DFT results

RbNdCr2O8 in P-3m1 was studied in r²SCAN, where its formation energy equals -2.36 eV per atom.